Calculated properties

* Sc6PtAs2 [P-62m]: DFT-r2SCAN hyperbolic spectral bandwidth Δ(ħω) 0.00 eV, ⟨ε2^inter⟩ (800–2500 nm) 27
* La₂NiSe [Cmcm, #63]: r2SCAN+rVV10 hyperbolic spectral bandwidth Δ(ħω) 0.00 eV, ⟨ε2^inter⟩ (800–2500 nm) 32